Computed values

Compound & Case & Method & Remark & Result \\
\hline
Si-doped layered hexagonal Al0.75Sc0.25N with charge-compensating cation vacancies (Si on 18.8%, vacancies on 6.25% of cation sites), layers held flat & zero pressure, one Al24Sc12Si9N48 SQS & LDA & not checked against measurements & unit-cell edge length a 3.341 angstrom; unit-cell parameter c 4.195 angstrom \\
decomposition of surface-bound CH3CHO to surface-bound CH3CO and hydrogen adatom on Ru(10-15) & - & harmonic transition-state theory on optB88-vdW//rev-vdW-DF2 & the same calculation in rev-vdW-DF2 missed its lab check on barriers & log10 k_fwd (s⁻¹) at 200 °C 13.0; log10 k_fwd (s⁻¹) at 300 °C 13.1; log10 k_fwd (s⁻¹) at 400 °C 13.1; base-10 logarithm of the per-site reverse rate constant in s⁻¹ at 300 °C and unit coverages 9.4; log₁₀ of the surface reaction probability per collision from the gas phase at 300 °C 0.0 \\
electron-impact fragmentation of NbOF2 gas into the cation NbF2⁺ and the atomic anion O⁻ & - & B2GP-PLYP-D3(BJ)//ωB97X-D3(BJ) & not checked against measurements & thermodynamic threshold (T = 0 K) 14.09 eV \\
OH-terminated α-quartz SiO2(0001) with 9.7 geminal OH groups per nm² & ordered monolayer of the silanetriol C12H28O3Si (O-H* + R-Si(OH)3 → O-Si(OH)2R* + H2O, R = dodecyl), molecular coverage 3.25 nm⁻², 2 per periodic cell & rev-vdW-DF2 & not checked against measurements; the silanes aren't cross-linked & average reaction energy per adsorbate (uncoated surface and gas as reference, negative = favourable) -1.20 eV; area-normalised energy of reaction between the uncoated substrate and the vapour (negative when exothermic) -3.9 eV/nm² \\
SO2F + F⁺ + 2e⁻ channel in the electron ionization of gas-phase SO2F2 & - & CCSD(T)//ωB97X-D3(BJ) & not checked against measurements & thermodynamic threshold (T = 0 K) 21.87 eV \\
gaseous Al(iBu)3 & name: triisobutylaluminium (TIBA) & ωB97M-V//ωB97X-D3(BJ) & not checked against measurements; the ion is at best metastable & adiabatic electron affinity -0.04 eV; VDE (anion) 0.74 eV \\
Cu(111)/NiSi(010) interface (fcc/MnP structure) & lower crystal first, 16:3 ratio of surface cells, max. strain 2.4%, 9° between close-packed directions of adjacent crystals & LAK + Landauer transport & the same calculation in r2SCAN missed its lab check on sharp joins of pure metals; an idealized interface & specific resistance 0.808 fΩ m²; mean reflection coefficient for electrons arriving from the bottom Cu layer 57.5 %; average reflection probability of electrons arriving from the overlying NiSi 19.1 %; area-normalised Landauer conductance, G/A 0.4740 ×10¹⁵ S/m² \\
CHC(O)O* + O* → CC(O)O* + OH* step on the (211) surface of Ir & - & RPBE//rev-vdW-DF2 & - & barrier height from the separately adsorbed reactants 1.89 eV \\
interstitial O in amorphous In-Ga-Zn oxide (In:Ga:Zn = 2:1:1) & at a site where it rests at charge 0 as a peroxide ion, with O bonded to In at 2.25 Å, In at 2.27 Å, In at 2.28 Å, and O bonded to In at 2.15 Å, In at 2.59 Å & HSE06 & a learned potential made the glass; not checked against measurements, and a related check on crystals missed; a single hole may be bound too weakly; one site in one model; a lower form of another sort isn't counted & (0/−1) defect level below the bottom of the conduction band 1.00 eV; (−1/−2) defect level below the bottom of the conduction band 1.49 eV; (0/−1) defect level above the top of the valence band 1.47 eV; (−1/−2) defect level above the top of the valence band 0.98 eV \\
amorphous In-Ga-Zn oxide (In:Ga:Zn = 1:3:2) & O atom (bonded to 2 Ga and 1 Zn; 2.72 Å from the defect) at an O vacancy holding two H (charge +2; as one H on metal and a hydroxyl; the missing O was bonded to 2 Ga and 1 Zn; nearest metals Ga at 1.7 Å, Zn at 1.9 Å, Ga at 2.5 Å, Ga at 3.1 Å and In at 3.5 Å) & r²SCAN & such values missed their lab check; a learned potential made the glass & oxygen-17 quadrupolar coupling C_Q 5.74 MHz; EFG tensor asymmetry 0.67 \\
lone copper adatom on a pseudomorphic Mo monolayer film on W(110) & - & RPBE & not checked against measurements; the added element's arrangement is assumed & adatom migration barrier for hopping in the most favorable direction 0.197 eV \\
substitutional Cl on Ru sites at the RuAl(110)/TaN(0001) interface (WC-type TaN, Ta-terminated) & Ru-site substitutional solute 3.8 Å off the interface plane, 1 solute per 1.51 nm², 6:10 surface-cell ratio, 24.7° in-plane rotation, TaN under 1.6% and -0.5% strain & r²SCAN & not checked against measurements; an idealized interface, with no sites tried inside the TaN & energy change on moving the solute from a substitutional site in bulk RuAl to the segregation site -0.16 eV \\